According to r2SCAN, NbLiO2 (P6_3/mmc) has a binding energy of a hydrogen-like acceptor of 62.5 meV, an orbital radius of a hydrogen-like acceptor of 8.1 Å and a static permittivity that screens a point charge of 14.2.
According to PET-OMATPES, in a cluster expansion on structures that the potential relaxed and DFT didn't, Ga2Fe5Si (I4/mmm) (pair: Ga Si) (remark: or higher) has a temperature of full disorder by a learned potential's cluster expansion of 4000 K.